First-principles data

1. YRhZn (space group Pnma): DFT (r2SCAN) lightness (L*) 80, CIE a* 1, b* (CIELAB color) 1, C* 1
2. Ta5Nb4Rh2 (space group C2/m): DFT (r2SCAN) dNN(Ta–Rh) 2.78 Å, closest Ta–Ta contact distance 2.80 Å, closest Nb–Nb contact distance 2.81 Å, dNN(Nb–Rh) 2.81 Å
3. TiMnPt2 (space group P4/mmm): DFT (r2SCAN) dNN(Mn–Pt) 2.74 Å, dNN(Ti–Pt) 2.74 Å
4. Rb2KNpO4 (space group C2/m): DFT (r2SCAN) average volume per atom 18.4 Å³/atom
5. Cs4CuSb2Cl12 layered double perovskite: r2SCAN+U+rVV10 E_hull 0.0 meV/atom, density 3.72 g/cm^3, heat of formation with spin-orbit effects included -1.594 eV atom⁻¹
6. CuAu-ordered GaAlN2: DFT (r2SCAN) ⟨V_Bader⟩(Ga) 9.2 Å³, ⟨V_Bader⟩(Al) 3.8 Å³, ⟨V_Bader⟩(N) 15.3 Å³
7. RbNa(BH4)2 (space group P3m1): hybrid DFT (HSE06) calculated min. direct gap 7.47 eV, calculated band-gap energy (incl. SOC) 7.46 eV
8. CaTiSeO6 (space group P-31c): DFT (r2SCAN) avg. Bader charge (Ca) 1.68 e, avg. Bader charge (Ti) 2.34 e, avg. Bader charge (Se) 2.95 e, avg. Bader charge (O) -1.16 e
9. Ca3Ac2Sb3O14 (space group C2/m): DFT (r2SCAN) total spin moment (SOC included) 0.94 μB per formula unit
10. Sc3PuS4 (space group R-3m): DFT (r2SCAN) ρ × λ (worst axis) 43.5 ×10⁻¹⁶ Ω m², charge-current spin polarization Pj -56 %
11. Sr2AuAl3 (space group Fmmm): DFT (r2SCAN) average volume per atom 26.7 Å³/atom
12. Cs2PbSn2S4 (space group C2/m): r2SCAN+rVV10 mh* along b 0.28 m₀, hole effective mass at 3° from the a axis 3.4 m₀, valence-band hole effective mass at an angle of 3° to the reciprocal axis c* 4.7 m₀
13. BaAgScF6 (space group P-31c): DFT (r2SCAN) average volume per atom 18.0 Å³/atom
14. Fe2TiCl8 (space group C2/m): r2SCAN+U+rVV10 me* along c 3.4 m₀, me* along b 27 m₀
15. OsCl3 (space group R-3m): r2SCAN+rVV10 dNN(Os–Cl) 2.26 Å
16. Cu2ZnSiSe3S (space group Cm): DFT (r2SCAN) energy offset between the first and second valence bands 0.00 eV
17. CaZn9Al2 (space group I41/amd): DFT (r2SCAN) optical reflectivity R at 450 nm 76 %, optical reflectivity R at 550 nm 75 %, optical reflectivity R at 633 nm 74 %, optical reflectivity R at 650 nm 74 %
18. Mo3Se4S2 (space group P3m1): r2SCAN+rVV10 shifted to the HSE06 gap refractive index perpendicular to the c axis at 589 nm 4.86, refractive index n in the crystallographic c direction at λ = 589 nm 3.32
19. Ba2Au4In3Ga (space group P-4m2): DFT (r2SCAN) unscreened Drude plasma frequency ħω_p 4.41 eV, lowest principal unscreened plasma frequency 3.35 eV, lowest bulk plasmon energy 9.93 eV, plasmonic quality factor −ε1/ε2 at 633 nm 0.78, total solar absorptance of an opaque surface 33 %, VLT (10 nm film) 30 %
20. LaMg6Ge2 (space group P4/mmm): DFT (r2SCAN) hyperbolic window width 0.00 eV, average imaginary part of the interband relative permittivity (800–2500 nm) 48
21. Ni8Ir2Ge (space group C2/m): DFT (r2SCAN) average volume per atom 11.5 Å³/atom
22. Cs2SnBr4Cl2 (space group C2/m): r2SCAN+rVV10 mh* along b 0.66 m₀, hole mass 6° off the c-axis 17 m₀
23. Fr2SeBr4Cl2 (space group I4/mmm): r2SCAN+rVV10 avg. Bader charge (Fr) 0.87 e, avg. Bader charge (Se) 1.01 e, avg. Bader charge (Br) -0.42 e, avg. Bader charge (Cl) -0.52 e
24. Ti4NbCo (space group P4/mmm): DFT (r2SCAN) formation energy -0.07 eV atom⁻¹